{"formula": "Y6As2P3S", "sg": "C2/m", "xc": "DFT-r2SCAN", "elastic constant C44 [GPa]": 86.7, "elastic constant C55 [GPa]": 55.7, "elastic constant C66 [GPa]": 52.0, "elastic constant C15 [GPa]": 15.8, "elastic constant C25 [GPa]": -8.6, "elastic constant C35 [GPa]": -7.1}
{"formula": "intermetallic Mg3Pd3Au2", "sg": "Pmmm", "xc": "DFT-r2SCAN", "average Mg Bader charge [e]": 1.60, "average Pd Bader charge [e]": -0.79, "average Au Bader charge [e]": -1.21}
{"formula": "intermetallic BaIn2Sn3", "sg": "P6/mmm", "xc": "DFT-r2SCAN", "Sn 5s PDOS per atom integrated over occupied states": 1.6, "band center ε_5s − EF of occupied Sn states [eV]": -6.64, "Sn 5p PDOS per atom integrated over occupied states": 2.6, "band center ε_5p − EF of occupied Sn states [eV]": -2.94}
{"formula": "intermetallic Mg2NiIn", "sg": "P63/mmc", "xc": "DFT-r2SCAN", "real part of the dielectric constant at a wavelength of 633 nm": -3.0, "dielectric loss factor ε″ at 633 nm wavelength": 19}
{"formula": "CaSeO4", "sg": "P21/c", "xc": "DFT-r2SCAN", "calculated lowest direct bandgap [eV]": 4.87}
{"formula": "AgAu5In", "sg": "C2/c", "xc": "DFT-r2SCAN", "Fermi-level density of states g(EF) in the presence of SOC [per eV per atom]": 0.32}
{"formula": "Sc2MoRh9", "sg": "P4/mmm", "xc": "DFT-r2SCAN", "maximum ρλ over the transport axes [×10⁻¹⁶ Ω m²]": 11.8}
{"formula": "intermetallic La2RhAu3Al4", "sg": "P-4m2", "xc": "DFT-r2SCAN", "maximum ρλ over the transport axes [×10⁻¹⁶ Ω m²]": 51.1}
{"formula": "Na2TeI6", "sg": "R-3", "xc": "r²SCAN+rVV10", "me* [m0]": 2.00}
{"formula": "lead gadolinium oxide (Pb2Gd2O7)", "sg": "Fd-3m", "xc": "DFT-r2SCAN", "mean Gd spin moment together with the spin it induces in its surroundings [μB]": 7}
{"formula": "C9H6O7Sr", "sg": "P-1", "xc": "DFT-HSE06", "calculated band-gap energy [eV]": 4.30}
{"formula": "Ba2SI2", "sg": "R-3m", "xc": "DFT-r2SCAN", "Eg (r2SCAN, no SOC) [eV]": 3.08}
{"formula": "barium iron tin fluoride (BaFeSn2F8)", "sg": "P-1", "xc": "r²SCAN+U", "Curie–Weiss temperature [K]": -0.80}
{"formula": "Cu2CrTi3(PO4)6", "sg": "R3", "xc": "DFT-HSE06", "calculated single-spin-channel band gap [eV]": 3.60}
{"formula": "rubidium chloroplatinate (Rb2PtCl6)", "sg": "Fm-3m", "xc": "r²SCAN+rVV10", "splitting of the top two valence bands [eV]": 0.00}
{"formula": "SrAl", "sg": "Pmmn", "xc": "DFT-r2SCAN", "DOS at EF [per eV per atom]": 0.42}
{"formula": "potassium lithium gallium antimonide (K2LiGaSb2)", "sg": "Ibam", "xc": "r²SCAN+rVV10", "magnitude of the Li quadrupole coupling constant [MHz]": 0.070, "position of the highest-frequency peak in the lithium NQR spectrum [MHz]": 0.039, "Vzz(Ga) [×10²¹ V/m²]": 1.31, "EFG asymmetry parameter η at the Ga site": 0.32, "magnitude of the Ga quadrupole coupling constant [MHz]": 5.41, "position of the highest-frequency peak in the gallium NQR spectrum [MHz]": 2.75}
{"formula": "MnIn2TeO8", "sg": "Cmmm", "xc": "r²SCAN+U", "magnitude of the In quadrupole coupling constant [MHz]": 210, "position of the highest-frequency peak in the indium NQR spectrum [MHz]": 35.0, "Vzz(Te) [×10²¹ V/m²]": 5.96, "EFG asymmetry parameter η at the Te site": 0.00}
{"formula": "calcium bismuth antimonide (Ca5Bi2Sb2)", "sg": "Cmce", "xc": "r²SCAN+rVV10", "DOS at EF [per eV per atom]": 0.22}
{"formula": "Fe4O5F3", "sg": "Pc", "xc": "r²SCAN+U", "formation energy from the elements [eV atom⁻¹]": -1.87}
{"formula": "intermetallic CaScZnGa", "sg": "F-43m", "xc": "DFT-r2SCAN", "reflectance (λ = 450 nm) [%]": 53, "reflectance (λ = 550 nm) [%]": 51, "reflectance (λ = 633 nm) [%]": 54, "reflectance (λ = 650 nm) [%]": 53}
{"formula": "MgPd3As", "sg": "C2/m", "xc": "DFT-r2SCAN", "bare Drude plasma energy [eV]": 4.18, "lowest bare plasma energy over all polarisations [eV]": 3.25, "lowest plasmon frequency [eV]": 14.83, "localised surface plasmon Q factor (−ε1/ε2) for 633 nm light": 0.39, "solar absorptance of an opaque sample [%]": 37, "VLT (10 nm film) [%]": 25}
{"formula": "intermetallic VNi9Ga2", "sg": "P4/mmm", "xc": "DFT-r2SCAN", "maximum ρλ over the transport axes [×10⁻¹⁶ Ω m²]": 29.2, "current spin polarization [%]": 4}
{"formula": "SrCaCuGeSi2", "sg": "Fmmm", "xc": "DFT-r2SCAN", "elastic shear modulus [GPa]": 51.8, "Young's modulus E [GPa]": 123, "Poisson ratio (ν)": 0.19, "ρ [g/cm3]": 4.05, "bulk modulus B [GPa]": 64.1, "universal anisotropy": 0.57}
{"formula": "Mg30CrTiO32", "sg": "P4/mmm", "xc": "r²SCAN+U", "in-plane (ab) electron effective mass [m0]": 18}
{"formula": "intermetallic ScCu3Ga2", "sg": "P63/mmc", "xc": "DFT-r2SCAN", "Bader volume averaged over Sc sites [Å³]": 10.9, "Bader volume averaged over Cu sites [Å³]": 14.8, "Bader volume averaged over Ga sites [Å³]": 15.6}
{"formula": "lithium copper nickel fluoride (Li2CuNiF6)", "sg": "P21/c", "xc": "r²SCAN+U", "average Li Bader charge [e]": 0.92, "average Cu Bader charge [e]": 1.43, "average Ni Bader charge [e]": 1.49, "average F Bader charge [e]": -0.80}
{"formula": "intermetallic Ru3Ir7", "sg": "C2/m", "xc": "DFT-r2SCAN", "real part of the dielectric constant at a wavelength of 633 nm": -24, "dielectric loss factor ε″ at 633 nm wavelength": 42}
{"formula": "TiTaSbO6", "sg": "P-1", "xc": "DFT-r2SCAN", "hole effective mass along a direction 15° from [111] [m0]": 0.53, "hole effective mass along a direction 14° from [1−11] [m0]": 3.3, "effective hole mass along a direction 10° from the a axis [m0]": 7.6}
{"formula": "barium tungsten oxide (BaW6O18)", "sg": "P6mm", "xc": "r²SCAN+U", "ħω_p [eV]": 3.49, "root mean square (RMS) electron velocity on the Fermi surface [×10⁵ m/s]": 7.89, "interconnect figure of merit ρλ [×10⁻¹⁶ Ω m²]": 32.2, "minimum plasma frequency [eV]": 2.72, "maximum plasma frequency [eV]": 4.66, "ρλ along the most favorable axis [×10⁻¹⁶ Ω m²]": 18.4}
{"formula": "intermetallic Sc3Fe", "sg": "Immm", "xc": "DFT-r2SCAN", "remark": "With all its spins parallel, the crystal lies 36 meV per spin above this order in r2SCAN, which is far more than in the model. So its spins don't follow the model, and none of these values can be relied on", "mean sphere-integrated spin moment per Fe atom [μB]": 2.02}
{"formula": "Sr3SeS2", "sg": "Immm", "xc": "r²SCAN+rVV10", "me* [m0]": 0.41}